DFT results

FeNiSmCaO6 [P-1, #2] by r2SCAN+U (remark: 4f moments left out) -> net moment 0.5 μB/atom
ZnSb [R-3m] by r2SCAN+D4 -> net moment 0.0 μB/atom
LaCoInO5 [C2/c] by r2SCAN+U -> net moment 0.0 μB/atom
Ca2Ba3O5 [C2/m, #12] by r2SCAN -> net moment 0.0 μB/atom
Mn2CrSbS6 [Imma] by r2SCAN+rVV10 (remark: the magnetic order is undecided) -> net moment 0.7 μB/atom
thio-LISICON Li4GeS4 by r2SCANh -> net moment 0.0 μB/atom
Rb12AlGe4NbS18 [Cm, #8] by r2SCAN+rVV10 -> net moment 0.0 μB/atom
InSe (indium monoselenide) [R-3, #148] by r2SCAN+rVV10 -> net moment 0.0 μB/atom